Q: What does DFT-PBEsol give for PtSi₃Zr (P2/m)?
A: The density of states within about 0.2 eV of the Fermi level is 0.254 states/eV per atom, the shear modulus (Hill average) is 68.66 GPa, the Young's modulus (Hill average) is 179.6 GPa, the Poisson's ratio (Hill average) is 0.308, the longitudinal speed of sound in a polycrystal is 5.744 km/s and the transverse speed of sound in a polycrystal is 3.027 km/s.

Q: What does DFT-PBEsol give for MgCoAu2B (P4/mmm)?
A: The density of states within about 0.2 eV of the Fermi level is 0.556 states/eV per atom, the spin polarisation near the Fermi level is -33.25 % and the largest spin moment on one atom is 0.800 μB.

Q: What does r²SCAN+D3(BJ) give for C6H12P2O8 (P-1)?
A: The mean electron effective mass is 1.54 m_e.

Q: What does LAK give for C₆CrMo₂NbW₂ (Cm) ((001) in-plane biaxial strain of -3.6%, no out-of-plane cell relaxation)?
A: The density of states within about 0.4 eV of the Fermi level is 0.294 states/eV per atom.

Task: estimate the MACE-MPA-0 (machine-learned potential) result for F₄Ir (Fdd2) ((100) in-plane biaxial strain of +1%, no out-of-plane cell relaxation) (remark: doubtful: it relaxed to a cell whose proportions differ from the given one's by over 8%).
Answer: energy relative to the unstrained cell 0.812 meV/atom and mean in-plane stress, positive in tension 0.907 GPa

Q: What does PET-OMat-S (machine-learned potential) give for Cu₅FeZr₆ (Immm) (remark: without LO-TO splitting)?
A: The highest zone-center phonon frequency is 203 cm-1.

Q: What does optB88-vdW give for 1T-HfSe₂ (+3% strain along the [0001] axis, no transverse cell relaxation)?
A: The mean electron effective mass is 0.47 m_e.

Task: estimate the MACE-MPA-0 (machine-learned potential) result for BeIn₅O₈ (F4̄3m) (remark: without LO-TO splitting).
Answer: highest zone-center phonon frequency 559 cm-1